DFT results

AlH(N,N'-dimethylacetamidinato) on the (0001) surface of ruthenium, Me-amd: N,N'-dimethylacetamidinate by rev-vdW-DF2 -> smallest bond length between Al of the adsorbate and Ru of the surface 2.48 Å, smallest bond length between H of the adsorbate and Ru of the surface 1.70 Å, Al–N bond distance in the adsorbate 1.93 Å, r$_{max}$(C–N), adsorbate-internal bonds 1.45 Å, Al–C bond distance in the adsorbate 2.34 Å, C–C bond distance in the adsorbate 1.49 Å